DFT results

With PBE0-D3(BJ)/SMD//B3LYP-D4 with no outer waters and a literature proton hydration energy, we obtain for the formation of the [Ru(OH)₅(H₂O)]⁻ anion by H⁺ release from aqueous [Ru(OH)₄(H₂O)₂] (remark: the same calculation in ωB97M-V/SMD missed its lab check; the method's mean absolute error on like measurements is 4.1 log units) an ionisation constant pKa at 25 °C of 9.2. Calculations on an isolated pair of neutral Sb and Hg atoms (lowest electronic state found, relative to the separate atoms) with scalar-relativistic PBE0 (remark: not checked against measurements) yield an interatomic potential energy U(r) at r = 0.9 Å of 542.3 eV, an interatomic potential energy U(r) at r = 1 Å of 346.5 eV, an interatomic potential energy U(r) at r = 1.1 Å of 223.3 eV, an interatomic potential energy U(r) at r = 1.2 Å of 145.0 eV, an interatomic potential energy U(r) at r = 1.3 Å of 94.07 eV and an interatomic potential energy U(r) at r = 1.4 Å of 61.25 eV.